Calculated properties

Q: What does DFT-PBE give for InGaAlP$_{3}$ (Imm2, orthorhombic) ((001) plane strained biaxially by +2%) (remark: doubtful)?
A: The average high-frequency dielectric constant is 10.22 and the direction-averaged n(0) is 3.196.

Task: estimate the RPBE result for LiMnAu$_{2}$ (Fm$\bar{3}$m, cubic) (at p = 2 GPa).
Answer: volume per atom 16.2 Å³/atom